Crystal	Space group	System	lab value	Method	Remark	Calculated Eg [eV]
TiPtTe4	P2/m	at p = 4 GPa	-	OFR2	-	0.0
HfTiNbN3	P3m1	-	-	WC	-	0.0
Ag2InAsTe4	I-4	-	-	MS2	-	0.6
Mg2Ni2Si3	C2/m	uniaxial strain ε = +2% along [100]	-	r²SCAN	-	0.0
C8H6F3NO	P-1	at p = 4.5 GPa	-	HSE06+D3(BJ)	-	4.1
Mg3Lu4Ga	P4/mmm	-	-	PBEsol+SOC	-	0.0
VNi2Al	P4/mmm	+1% biaxial strain in the (001) plane	unstrained VNi2Al (Heusler, Fm-3m): band gap 0 eV (a metal, no gap)	GGA-PBEsol	-	0.0
Ag3In2Sn3	R-3m	-	-	HSE06	doubtful: it relaxed to a cell whose proportions differ from the given one's by over 8%	0.0
Ba3Cu	Cmmm	lattice fixed to that of Ba3Ni	-	GGA-PBEsol	-	0.0
C13H10N4S5	C2	at p = 1 GPa	-	r²SCAN+D3(BJ)	-	0.6
Sr2InBi5	Cmmm	-	-	HISS	doubtful: it relaxed to a cell whose proportions differ from the given one's by over 8%	0.0
Al2TeSe	Ima2	-	-	TM	-	0.0
HfSn2PtS8	P3m1	-	-	HSE06	-	1.6
LiS	P63/mmc	under biaxial strain of +1.5% in the (0001) plane	-	LDA	-	1.1
Mg2Zn2CdSe4Te	Cm	Cm chemical order, 50% hetero-pairs	-	r²SCAN	-	1.1
SnSi3CGe3	P3m1	-	-	HSE06	-	0.0